DFT results

Crystal  System  Functional  Remark  Transition level above valence band of amorphous In2O3 (+5/+4) [eV]
V_O+NH near the interface of amorphous HfO2 on amorphous In2O3  z = 2.0 Å into amorphous HfO2, with z = 0 at interface 1  TASK  one site in one model; a metastable level in HSE06; the passivant doesn't stay bonded at the defect; a nearby site is lower; a lower state of another sort isn't counted; includes a wider rearrangement of the stack; the same calculation in HSE06 missed its lab check  0.19